DFT results

Cu2HfSeS2 (space group C2/m) by r2SCAN => shear modulus 23.8 GPa, Young's modulus 62.0 GPa, Poisson ratio 0.30, density 6.25 g/cm³, hydrostatic bulk modulus 46.0 GPa, universal anisotropy index 1.2
CaAu2Al3 (space group C2/m) by r2SCAN => shear modulus 39.7 GPa, Young's modulus 104 GPa, Poisson ratio 0.31, density 7.35 g/cm³, hydrostatic bulk modulus 92.2 GPa, universal anisotropy index 0.15
Y4RuZn3 (space group P4/mmm) by r2SCAN => shear modulus 38.4 GPa, Young's modulus 98.3 GPa, Poisson ratio 0.28, density 6.19 g/cm³, hydrostatic bulk modulus 73.8 GPa, universal anisotropy index 0.16
MgPd2Cu (space group I4/mmm) by r2SCAN => shear modulus 49.5 GPa, Young's modulus 133 GPa, Poisson ratio 0.34, density 8.80 g/cm³, hydrostatic bulk modulus 136 GPa, universal anisotropy index 2.3
Ti$_4$InBiN$_2$ (space group P-6m2) by r2SCAN => shear modulus 71.0 GPa, Young's modulus 181 GPa, Poisson ratio 0.28, density 7.52 g/cm³, hydrostatic bulk modulus 136 GPa, universal anisotropy index 0.06
Y$_3$Co$_4$ (space group Immm) by r2SCAN => shear modulus 37.6 GPa, Young's modulus 98.3 GPa, Poisson ratio 0.31, density 6.16 g/cm³, hydrostatic bulk modulus 85.0 GPa, universal anisotropy index 0.18
Zr$_3$SnO$_8$ (space group P-43m) by r2SCAN => shear modulus 44.9 GPa, Young's modulus 126 GPa, Poisson ratio 0.41, density 6.41 g/cm³, hydrostatic bulk modulus 224 GPa, universal anisotropy index 2.2
Gd$_2$Ti$_4$O$_{11}$ (space group C2/c) by r2SCAN => shear modulus 68.7 GPa, Young's modulus 179 GPa, Poisson ratio 0.31, density 5.61 g/cm³, hydrostatic bulk modulus 148 GPa, universal anisotropy index 0.52
BaLa$_2$Ga$_6$ (space group P6/mmm) by r2SCAN => shear modulus 45.9 GPa, Young's modulus 110 GPa, Poisson ratio 0.20, density 6.06 g/cm³, hydrostatic bulk modulus 60.0 GPa, universal anisotropy index 0.08
Mo$_4$Fe$_3$ (space group P6/mmm) by r2SCAN => shear modulus 83.0 GPa, Young's modulus 221 GPa, Poisson ratio 0.33, density 9.50 g/cm³, hydrostatic bulk modulus 217 GPa, universal anisotropy index 0.63
La$_4$AsP$_2$N (space group Cmcm) by r²SCAN+rVV10 => shear modulus 33.1 GPa, Young's modulus 85.4 GPa, Poisson ratio 0.29, density 5.39 g/cm³, hydrostatic bulk modulus 66.5 GPa, universal anisotropy index 0.56
ErSF (space group P4/nmm) by r2SCAN => shear modulus 65.9 GPa, Young's modulus 167 GPa, Poisson ratio 0.27, density 7.74 g/cm³, hydrostatic bulk modulus 122 GPa, universal anisotropy index 0.13; vs observed: density = 7.63 g/cm³ (tetragonal PbFCl type, X-ray density)